tungsten(VI) oxide (P4/nmm); rev-vdW-DF2; Hill shear modulus 97.27 GPa; Hill-averaged Young's modulus 246.0 GPa; elastic modulus C11 345.0 GPa; elastic modulus C12 198.2 GPa; elastic modulus C13 93.86 GPa
GeSiO4 (C2221); optB88-vdW; E_f -2.18 eV atom⁻¹
NaSb (P4/mmm), at the lattice parameters of NaPb; MACE-MPA-0 (machine-learned potential); compression modulus 21 GPa
BaCaZr2O6 (P4/mmm); PBE (remark: doubtful); m_h* (harmonic average over directions) 1.272 mₑ
ZrSi5C6 (P31m); HSE06@PBE; calculated bandgap energy 2.28 eV
TaNb3C2N2 (Pmm2), -0.75% equibiaxial strain in (100); PBE; E_strained − E_unstrained 2.545 meV/atom; average in-plane stress (tensile positive) -4.865 GPa
Pb3AsPO8 (R3m), 2 GPa; LDA; length of lattice vector a 5.445 Å; lattice parameter c 19.94 Å; ρ 8.326 g/cm3; nearest-neighbor distance averaged over all atoms 1.802 Å; shortest center-to-vertex distance in the O coordination polyhedron 1.540 Å; maximum distance from O to its first-shell neighbors 1.700 Å
inverse Heusler Mn2CoAl (F-43m), +1.6% biaxial strain in the (001) plane; PBE0 (remark: doubtful); highest spin magnetic moment among all atomic sites 3.757 μ_B
AlB7N8 (Imm2); PBE+D3(BJ); mean atomic volume 9.7 Å3/atom
TiSi5C6 (P3m1); r²SCAN; length of lattice vector a 3.109 Å; lattice parameter c 15.44 Å; ρ 3.343 g/cm3; nearest-neighbor distance averaged over all atoms 1.899 Å
In2Al2As3P (Amm2); r2SCAN+rVV10 (remark: doubtful: it includes the strain energy of another functional's geometry); energy relative to the Fmm2 ordering 2.703 meV/atom
Ta3VW2N6 (Pmm2); r²SCAN; mean atomic volume 10.3 Å3/atom
AgCuAl6 (P4/mmm), +1.6% equibiaxial strain in (001); EAM (force field); mean atomic volume 16.3 Å3/atom
O3-NaCoO2 (R-3m); r²SCAN; calculated bandgap energy 1.31 eV
sodium hydrogen difluoride (R-3m), -3.6% axial strain in the [0001] direction; PBE+D3(BJ); E_strained − E_unstrained 3.464 meV/atom; uniaxial stress (tension positive) -2.390 GPa
tin(II) telluride (Cmcm); LDA (remark: doubtful); N(E) within ~0.2 eV of E_F 0.034 states/eV per atom
Co5Cu (P-3m1), +1.6% equibiaxial strain in (0001); MACE-MPA-0 (machine-learned potential); mean atomic volume 11.3 Å3/atom
MgSn2CoO4 (Pm); HSEsol; highest spin magnetic moment among all atomic sites 2.386 μ_B
Zr5CuSn3 (P63/mcm), +3% axial strain in the [0001] direction; PET-OMat-S (machine-learned potential); E_strained − E_unstrained 8.551 meV/atom; uniaxial stress (tension positive) 4.383 GPa
rock-salt magnesium sulphide (Fm-3m), -1% axial strain in the [001] direction; GW (G0W0 from PBE); calculated bandgap energy 4.19 eV
NbZrV2Si4 (Pmm2); PET-OMat-S (machine-learned potential) (remark: without LO-TO splitting); ω_max(Γ) 405 1/cm
TiCu3O4 (P2/m), 1.5 GPa; PBEsol; mean atomic volume 11.1 Å3/atom
Cs2Au2Br5I (Fmm2); PET-MAD-S 1.6 (machine-learned potential); compression modulus 17 GPa
FeB-type TiSi (Pnma), +0.8% biaxial strain in the (010) plane; PBEsol; N(E) within ~0.2 eV of E_F 0.318 states/eV per atom; E_strained − E_unstrained 1.590 meV/atom; average in-plane stress (tensile positive) 2.260 GPa
La3CrO6 (Cmc21); PBE+U; magnetization M 0.30 Bohr magnetons per atom
BaFCl (P4/nmm), on the lattice of SrFCl; SevenNet-l3i5 (machine-learned potential) (remark: without LO-TO splitting); ω_max(Γ) 336 1/cm
HfZr2TiO8 (I-42m), -0.8% axial strain in the [001] direction; PET-MAD-S 1.6 (machine-learned potential); mean atomic volume 10.9 Å3/atom
NbSnSe2Te2 (P2/m), at the lattice parameters of NbPtSe2Te2; r2SCAN+rVV10; N(E) within ~0.2 eV of E_F 0.413 states/eV per atom
Mn2CoNi (P4/mmm); PBEsol; ρ 8.195 g/cm3; nearest-neighbor distance averaged over all atoms 2.458 Å; length of lattice vector a 2.856 Å; lattice parameter c 5.652 Å; ⟨d⟩ from the Mn site to its 14 NNs 2.628 Å
Fe2Mn2Ni (I4mm); PBEsol (remark: not the ground state); magnetization M 1.54 Bohr magnetons per atom
Ti3Zn5 (P4/mmm); PBEsol (remark: doubtful); highest spin magnetic moment among all atomic sites 0.198 μ_B
In2GaPAs2 (P3m1); PBE+D3(BJ); calculated bandgap energy 0.00 eV